Calculated properties

crystal; symmetry; functional; total magnetic moment per atom [Bohr magnetons per atom]
BiAuS2; C2/m; rev-vdW-DF2; 0.00
Sc2Ni; Pnma; r2SCAN; 0.00
tetragonal Pt2 Th1; I4/mmm; r²SCAN+D4; 0.00
orthorhombic LaCrO₃ (lanthanum chromium oxide); Pnma; HSE06; 0.00
1T-PtSe2; P-3m1; r²SCAN+D4; 0.00
Ba4Fe3PtO12; Im-3; PBE; 0.60
LiCrS2; P-3m1; r2SCAN; 0.00
monoclinic Hg1 Se4 Ti1 Tl2; P2/m; r²SCAN+rVV10; 0.00